First-principles data

With r²SCAN, we obtain for ReRh in Pnma, orthorhombic an average energy of a set of vacancies of 2.87 eV.

With r²SCAN, we obtain for Zr8ZnAl5 in Cmmm, orthorhombic an average energy of a set of vacancies of 2.25 eV.